crystal, symmetry, case, functional, remark, formation energy [eV per atom]
SnGeP4Te8, C2/m, -, rev-vdW-DF2, -, 0.1
Ba2 O6 Sb1 Tl1, R-3, -, DFT-LDA, -, -2.3
Al5 Cu3 Ni1 Pt1, P4mm, -, r2SCAN+rVV10, -, -0.5
Ba3Lu2Se6, I4/mmm, -, MACE-MPA-0 (machine-learned potential), -, -1.9
C20H10N4O2, P-1, -, rVV10, -, -0.1
Ba2 O4 Ta1, I4/mmm, -, DFT-LDA, doubtful: it includes the strain energy of another functional's geometry, -3.2
Mg2 O6 Sc1 Ta1, R3, -, MACE-MPA-0 (machine-learned potential), -, -3.2
Al5 Ni4 Rh1, P4/mmm, -, DFT (PBEsol), -, -0.8
Al7 Ir4 Ni1 Rh2, C2/m, -, PET-OMat-S (machine-learned potential), -, -0.9
Fe1 O1 Se1, P21/c, -, DFT (r2SCAN), -, -0.5
LaSc3As4Se4, Pm, -, DFT (PBEsol), -, -1.3
C2 F6 Ni6 Si1, P-31m, -, rev-vdW-DF2, -, -0.8
Cr1 Nb1 Ta1 Ti1 W4, R-3m, "ordering with R-3m symmetry, 0% of pairs unlike", r2SCAN+rVV10, -, 0.1
As2 K2 Li1 Rb3, R-3m, -, WC, doubtful: it includes the strain energy of another functional's geometry, -0.5
Ga1 Sn1 Ti4, P-6m2, -, vdW-DF3-opt1, -, -0.4
Bi4 O3 Te3, R3m, -, r2SCAN+D3(BJ), -, -0.6